DFT results

## B6Ho2Ni3 (Cmmm, No. 65)
a calculation of the electrons' pair interaction (RPA screening on LDA's bands) results
Fermi-surface-averaged screened Coulomb interaction μ: 0.39

## rock-salt SSc
a calculation of the electrons' pair interaction (RPA screening on LDA's bands) results
Fermi-surface-averaged screened Coulomb interaction μ: 0.27

## B4InLi5 (P2/m, No. 10)
a calculation of the electrons' pair interaction (RPA screening on LDA's bands) results
Fermi-surface-averaged screened Coulomb interaction μ: 0.26

## NbTa2 (Fmmm, No. 69)
a calculation of the electrons' pair interaction (RPA screening on LDA's bands) results
Fermi-surface-averaged screened Coulomb interaction μ: 0.39